Q: What does r2SCAN meta-GGA give for hexagonal ZrSe [P63/mmc, hexagonal]?
A: The D(E) averaged from about 0.4 eV below to about 0.4 eV above EF is 0.384 states/eV per atom.

Task: estimate the r2SCAN meta-GGA result for hexagonal Al3Ni [P-6m2, hexagonal].
Answer: D(E) averaged from about 0.4 eV below to about 0.4 eV above EF 0.405 states/eV per atom

Task: estimate the DFT (PBE) result for neutral H in an interstitial position in orthorhombic NbHf3O8 [Pmm2, orthorhombic] (24-atom cell) (remark: doubtful).
Answer: D(E) averaged from about 0.4 eV below to about 0.4 eV above EF 0.173 states/eV per atom

Task: estimate the r2SCAN meta-GGA result for a neutral vacancy on the Y sublattice in tetragonal Sc4YN5 [I4/mmm, tetragonal] (50-atom cell).
Answer: D(E) averaged from about 0.4 eV below to about 0.4 eV above EF 0.215 states/eV per atom

Q: What does DFT-LDA give for a freestanding sheet of V2Hf2S3Se5?
A: The D(E) averaged from about 0.4 eV below to about 0.4 eV above EF is 0.495 states/eV per atom, the spin polarisation in the vicinity of the Fermi level is 13.88 % and the maximum local spin moment is 0.562 μB.

Task: estimate the DFT-LDA result for Sb replacing Si in Nb4C3Si MAX phase (16.7% Sb).
Answer: D(E) averaged from about 0.4 eV below to about 0.4 eV above EF 0.424 states/eV per atom

Q: What does DFT-LDA give for Bi replacing Te (site 3 of 3) in trigonal HfSeTe [P3m1, trigonal] (16.7% Bi)?
A: The D(E) averaged from about 0.4 eV below to about 0.4 eV above EF is 0.287 states/eV per atom.

Q: What does rSCAN give for orthorhombic PtPdGeSi [Pmn21, orthorhombic]?
A: The D(E) averaged from about 0.4 eV below to about 0.4 eV above EF is 0.252 states/eV per atom.